Computed values

1. Zn2SiGeN4 [P21]: LDA (remark: doubtful: it includes the strain energy of another functional's geometry) energy of mixing from ZnGeN2 and ZnSiN2 in the P21/c structure 2.803 meV/atom